Simulation summary

[r2SCAN] cubic Y₂O₃, N_O–V_Y center, charge +4, C1 symmetry, local vibrational mode: the 2nd highest of 6: share of the mode's kinetic energy (on the defect's N) = 0.71, share of the mode's kinetic energy (on an O 1.27 Å from the defect's N) = 0.14, share of the mode's kinetic energy (on an O 1.26 Å from the defect's N) = 0.13, angle of the motion from a ⟨100⟩ direction (for the defect's N) = 18 degrees
[r2SCAN] cubic AlAs, O_As–O_As center, charge +2, C2v symmetry, local vibrational mode: the 10th highest of 10 found about its light atoms, in a phonon gap (remark: further local modes may be missing): share of the mode's kinetic energy (on an Al 1.94 Å from the defect's O, the 4th highest in share of 4 such) = 0.05, share of the mode's kinetic energy (on a nearby As) = 0.03